DFT results

| Crystal | Symmetry | Case | Theory | Result |
|---|---|---|---|---|
| L10 CoPt | P4/mmm | (101) surface | DFT (r2SCAN) | H adsorption energy (r2SCAN) -0.54 eV; S adsorption energy (r2SCAN) -1.796 eV; E_ads(H) − E_ads(S) (r2SCAN) 1.26 eV |
| YFe | R-3m | (0001) surface | DFT (r2SCAN) | H adsorption energy (r2SCAN) -0.847 eV; CO adsorption energy using the regularized-restored SCAN (r²SCAN) functional -2.18 eV; atomic hydrogen adsorption energy minus CO adsorption energy from the r²SCAN meta-GGA 1.33 eV |
| (103)-oriented tetragonal TbNi2GeP surface | I4mm | slab: large | DFT (r2SCAN) | H adsorption energy (r2SCAN) -0.04 eV; CH3 adsorption energy using the regularized-restored SCAN (r²SCAN) functional 0.66 eV; atomic hydrogen adsorption energy minus CH3 adsorption energy from the r²SCAN meta-GGA -0.70 eV |
| (11-1)-oriented monoclinic TiGeSi surface | C2/c | - | DFT (r2SCAN) | H adsorption energy (r2SCAN) -0.24 eV; N adsorption energy (r2SCAN) -0.91 eV; E_ads(H) − E_ads(N) (r2SCAN) 0.672 eV |
| (11-20)-oriented rhombohedral Ti2TaMo2 surface | R-3m | - | DFT (r2SCAN) | H adsorption energy (r2SCAN) -1.12 eV; OH adsorption energy using the regularized-restored SCAN (r²SCAN) functional -2.478 eV; atomic hydrogen adsorption energy minus OH adsorption energy from the r²SCAN meta-GGA 1.36 eV |
| MnFeP2 | Pmc21 | (011) surface, slab: large | DFT (r2SCAN) | H adsorption energy (r2SCAN) -0.25 eV; O adsorption energy (r2SCAN) -0.21 eV; E_ads(H) − E_ads(O) (r2SCAN) -0.04 eV |
| (100)-oriented orthorhombic ZrIrAl surface | Amm2 | - | DFT (r2SCAN) | H adsorption energy (r2SCAN) -0.736 eV |
| (0001)-oriented rhombohedral Cu3Sn3S8 surface | R-3m | - | DFT (r2SCAN) | H adsorption energy (r2SCAN) -0.29 eV; Cl adsorption energy (r2SCAN) -0.13 eV; E_ads(H) − E_ads(Cl) (r2SCAN) -0.16 eV |
| (0001)-oriented rhombohedral Ba12PtAu6 surface | R-3 | - | DFT (r2SCAN) | H adsorption energy (r2SCAN) -0.44 eV |
| (0001)-oriented O3-NaTiO2 surface | R-3m | - | DFT (r2SCAN) | H adsorption energy (r2SCAN) -0.236 eV |
| (301)-oriented tetragonal FePd8 surface | I4/mmm | - | DFT (r2SCAN) | H adsorption energy (r2SCAN) -0.63 eV; O adsorption energy (r2SCAN) 0.69 eV; E_ads(H) − E_ads(O) (r2SCAN) -1.32 eV |
| (112)-oriented tetragonal PbCu3S4 surface | I-42m | - | DFT (r2SCAN) | H adsorption energy (r2SCAN) -0.77 eV; Cl adsorption energy (r2SCAN) -0.15 eV; E_ads(H) − E_ads(Cl) (r2SCAN) -0.62 eV |